Calculated properties

compound & space group & case & method & remark & result \\
\hline
tetragonal Ti$_2$IrRh$_9$ & P4/mmm & - & OFR2 & - & average DOS within approximately ±0.4 eV of the Fermi level 0.906 states/eV per atom \\
tetragonal PtNi$_3$CuAl$_3$ & P4mm & - & HSE06 hybrid DFT & - & average DOS within approximately ±0.4 eV of the Fermi level 0.279 states/eV per atom \\
rhombohedral Ta$_2$W$_3$S$_9$Se & R3m & neutral missing W atom (site 2 of 3), 45-atom cell & rVV10 & - & average DOS within approximately ±0.4 eV of the Fermi level 0.319 states/eV per atom \\
Heusler NbCo2Al & Fm-3m & Si substituting for Al, 1 in 8 & DFT (PBEsol) & - & average DOS within approximately ±0.4 eV of the Fermi level 0.558 states/eV per atom; DOS spin polarization near E$_F$ -6.17 %; total spin magnetic moment of the cell 16.75 μ_B; maximum spin magnetic moment on a single atom 1.055 μ_B \\
trigonal TiWCN & P3 & Nb on the Ti site (site 3 of 3), 1 in 9 & DFT (PBEsol) & - & average DOS within approximately ±0.4 eV of the Fermi level 0.329 states/eV per atom \\
A15 Nb$_3$In & - & Ta on the In site, 1 in 8 & HSE12 & - & average DOS within approximately ±0.4 eV of the Fermi level 0.808 states/eV per atom \\
Co5Pt7 & Cm & neutral H interstitial, 36-atom cell & r2SCAN meta-GGA & - & average DOS within approximately ±0.4 eV of the Fermi level 0.741 states/eV per atom; DOS spin polarization near E$_F$ -44.84 %; total spin magnetic moment of the cell 37.27 μ_B; maximum spin magnetic moment on a single atom 2.239 μ_B \\
Ca4MgAg5 & P4/mmm & - & DFT (PBEsol) & - & average DOS within approximately ±0.4 eV of the Fermi level 0.554 states/eV per atom \\
tetragonal CuGa$_5$ & I4/mcm & Co on the Cu site, 1 in 4 & DFT (PBEsol) & - & average DOS within approximately ±0.4 eV of the Fermi level 0.259 states/eV per atom \\
rhombohedral Zr$_2$Ti$_2$VN$_5$ & R$\bar{3}$m & Na on the Zr site, 1 in 8 & DFT (PBEsol) & doubtful: the cells may differ in a second way, such as a distortion that only some of them made, so their differences needn't come from the stated change & average DOS within approximately ±0.4 eV of the Fermi level 0.421 states/eV per atom \\
tetragonal YPd$_5$Ga & P4/mmm & Sn on the Ga site, 1 in 4 & r2SCAN+SOC & - & average DOS within approximately ±0.4 eV of the Fermi level 0.313 states/eV per atom \\
cubic V$_3$Mo & Fm$\bar{3}$m & Nb on the Mo site, 1 in 8 & r2SCAN meta-GGA & - & average DOS within approximately ±0.4 eV of the Fermi level 1.390 states/eV per atom \\
hexagonal Zr$_5$Sn$_4$ & P6$_3$/mcm & Hf on the Zr site (7-fold site), 1 in 20 & DFT (PBEsol) & - & average DOS within approximately ±0.4 eV of the Fermi level 0.589 states/eV per atom \\
monoclinic Al$_{27}$Cu$_2$Ni$_{16}$ & C2/m & close pair & HISS & - & average DOS within approximately ±0.4 eV of the Fermi level 0.189 states/eV per atom \\
tetragonal Ti$_2$Al$_5$ & I4/mmm & - & DFT-LDA & - & average DOS within approximately ±0.4 eV of the Fermi level 0.697 states/eV per atom \\
cubic Pd$_3$In & Pm$\bar{3}$m & Mo on the In site, 1 in 8 & SCAN & - & average DOS within approximately ±0.4 eV of the Fermi level 0.583 states/eV per atom \\
rhombohedral La$_8$Ir$_3$Te$_4$Se & R$\bar{3}$m & - & r2SCAN meta-GGA & - & average DOS within approximately ±0.4 eV of the Fermi level 0.697 states/eV per atom \\
trigonal Mg$_3$La$_3$AuIn$_2$ & P31m & - & TM & - & average DOS within approximately ±0.4 eV of the Fermi level 0.871 states/eV per atom \\
orthorhombic Mg$_2$Pd$_3$Cu$_3$ & Pmmm & Zn on the Cu site (next to 4 Cu, 4 Mg and 4 Pd), 1 in 12 & r2SCAN meta-GGA & - & average DOS within approximately ±0.4 eV of the Fermi level 0.228 states/eV per atom \\
rhombohedral HfZr$_3$O & R$\bar{3}$m & - & HSE06 hybrid DFT & - & average DOS within approximately ±0.4 eV of the Fermi level 0.579 states/eV per atom \\
tetragonal Hf$_3$TiN$_4$ & P4/mmm & - & HSE06 hybrid DFT & - & average DOS within approximately ±0.4 eV of the Fermi level 0.302 states/eV per atom \\
Ca2Y3S6 & C2/m & - & r2SCAN+SOC & doubtful & average DOS within approximately ±0.4 eV of the Fermi level 0.240 states/eV per atom \\
tetragonal MgFePd$_6$ & P4/mmm & - & r2SCAN meta-GGA & - & average DOS within approximately ±0.4 eV of the Fermi level 0.723 states/eV per atom; DOS spin polarization near E$_F$ -21.24 %; maximum spin magnetic moment on a single atom 3.467 μ_B \\
tetragonal ScIrAu$_2$ & P4/mmm & neutral Ir-on-Au antisite defect, 32-atom cell & DFT-LDA & - & average DOS within approximately ±0.4 eV of the Fermi level 0.297 states/eV per atom \\
tetragonal Fe$_2$TlSe$_2$ & I4/mmm & Zn on the Fe site, 1 in 10 & DFT (PBEsol) & doubtful: it relaxed to a cell whose proportions differ from the given one's by over 8% & average DOS within approximately ±0.4 eV of the Fermi level 0.584 states/eV per atom; DOS spin polarization near E$_F$ 8.44 %; total spin magnetic moment of the cell 23.9 μ_B; maximum spin magnetic moment on a single atom 2.523 μ_B \\
tetragonal Tl$_2$VClF$_5$ & I4mm & - & r2SCAN meta-GGA & - & average DOS within approximately ±0.4 eV of the Fermi level 0.314 states/eV per atom; DOS spin polarization near E$_F$ 100 %; maximum spin magnetic moment on a single atom 1.013 μ_B \\
rhombohedral MgY$_4$AuZn$_2$ & R$\bar{3}$m & In on the Mg site, 1 in 4 & HSEsol & - & average DOS within approximately ±0.4 eV of the Fermi level 0.548 states/eV per atom \\
monoclinic Ti$_5$Ga$_3$ & C2/c & neutral missing Ti atom (6-fold site), 32-atom cell & HISS & - & average DOS within approximately ±0.4 eV of the Fermi level 0.362 states/eV per atom; DOS spin polarization near E$_F$ 9.18 %; total spin magnetic moment of the cell 18.36 μ_B; maximum spin magnetic moment on a single atom 0.972 μ_B \\
trigonal PdPtGe & P31m & - & MS0 & - & average DOS within approximately ±0.4 eV of the Fermi level 0.224 states/eV per atom \\
3R-niobium(IV) selenide & - & Cl on the Se site (site 1 of 2), 1 in 32 & GFN1-xTB (tight binding) & doubtful: it relaxed to a cell whose proportions differ from the given one's by over 8% & average DOS within approximately ±0.4 eV of the Fermi level 1.029 states/eV per atom \\
orthorhombic CrPdAs & Pnma & - & r2SCAN-L & - & average DOS within approximately ±0.4 eV of the Fermi level 0.365 states/eV per atom; DOS spin polarization near E$_F$ 36.19 %; maximum spin magnetic moment on a single atom 3.349 μ_B \\
monoclinic Pb$_4$S$_3$ & C2/m & - & optB86b-vdW & - & average DOS within approximately ±0.4 eV of the Fermi level 0.330 states/eV per atom \\